First-principles data

Compound & Case & Method & Remark & Ti 2p3/2 BE (vs. EF, one-point calibration to experiment) [eV] \\
\hline
clean TiN(100) slab & surface Ti atom (bonded to 5 N, and to Cl of the adsorbate; 0.1 Å below the adsorbate-free surface's top heavy atom; one of 3 alike) beside reacted SiMeCl3 (split into CH3Cl2Si (on Ti) and Cl (on Ti)), θ = 0.86 nm⁻² & r2SCAN ΔSCF on r2SCAN+rVV10 geometries & its lab check passed, but had no case like this; its calibration, in a metal, may not carry over; other products may be lower & 454.97 \\